Within r2SCAN, with independent particles, Co5Ir2 intermetallic (C2/m) is found to have an imaginary part of the film's refractive index at 193 nm of 1.74, a refractive index n of the film at 193 nm of 1.19 and a thickness for OD 3 at 193 nm of 64 nm.
Y2GeAs (Cmcm) was studied in r2SCAN meta-GGA, where its volume equals 23.9 Å3/atom.